DFT results

At the r2SCAN meta-GGA level, the (010) surface of Ba2Zn2Al in C2/m (9.9 Å film) shows a surface energy σ of 0.53 J/m². At the r2SCAN+SOC level, the In2NAs(1 1 0) surface in Pmc21 (13.5 Å film) (remark: doubtful: it includes the strain energy of another functional's geometry) shows a surface energy σ of 0.54 J/m². According to HSE06 hybrid DFT, the (11-20) surface of MgSnF6 (magnesium hexafluorostannate) in R-3 (5.3 Å film) (remark: doubtful: the cells may differ in a second way, such as a distortion that only some of them made, so their differences needn't come from the stated change) has a surface energy σ of 0.55 J/m². According to r2SCAN+SOC, the (110) surface of VPt in P4/mmm (13.2 Å film) has a surface energy σ of 2.85 J/m². At the PET-OMAD-S (machine-learned potential) level, the Nb5Ga3(1 0 1) surface in I4/mcm (11.3 Å film) shows a surface energy σ of 2.14 J/m². According to r2SCAN+SOC, the HfZr5Ru4(1 1 0) surface in P4/mmm (6.9 Å film) (remark: doubtful: it includes the strain energy of another functional's geometry) has a surface energy σ of 2.09 J/m². According to r2SCAN meta-GGA, the Ru2Pt2NiAl5(1 1 0) surface in P4/mmm (8.6 Å film) has a surface energy σ of 1.76 J/m². At the r2SCAN meta-GGA level, the InGa2P2Sb(0 1 0) surface in Cm (6.2 Å film) shows a surface energy σ of 0.70 J/m². According to BLYP, the (100) surface of Cd4HgSSe4 in Imm2 (8.6 Å film) (remark: doubtful: it includes the strain energy of another functional's geometry) has a surface energy σ of 0.22 J/m². At the MACE-MPA-0 (machine-learned potential) level, the TaCu5(1 0 1) surface in P4/mmm (10.5 Å film) shows a surface energy σ of 1.57 J/m². According to DFT (PBEsol), the (110) surface of GdCrO4 in I41/amd (5.1 Å film) has a surface energy σ of 0.72 J/m². At the HSE06 hybrid DFT level, the Sc6ReO12(11-20) surface in R-3 (9.2 Å film) shows a surface energy σ of 1.19 J/m². At the DFT (PBEsol) level, the Mg3Hf3Zr(0001) surface in P63/m (9.9 Å film) shows a surface energy σ of 1.35 J/m². According to HSE06 hybrid DFT, the (010) surface of Bi4SeTe5 in C2/m (4.3 Å film) (remark: doubtful: it includes the strain energy of another functional's geometry) has a surface energy σ of 0.17 J/m². At the r2SCAN+rVV10 level, the (001) surface of Ag2Zn8Ga in C2/m (12.7 Å film) shows a surface energy σ of 1.20 J/m². According to PET-OMat-S (machine-learned potential), the LiCrGe2O6(0 1 0) surface in C2/c (8.5 Å film) has a surface energy σ of 1.53 J/m².